Simulation summary

compound, space group, system, functional, density of states within about 0.2 eV of the Fermi energy [states/eV per atom]
Ru4RhPt3, P4mm, "(110) surface, 5.7 Å film", DFT (PBEsol), 1.288
orthorhombic NiCo₂VSi₅, "Imm2, no. 44", -, DFT (r2SCAN), 0.261